Calculated properties

NbMoN$_{2}$ (P-6m2), (11-20) slab, t$_{film}$ = 8.8 Å
functional: PBE
work function Φ: 4.18 eV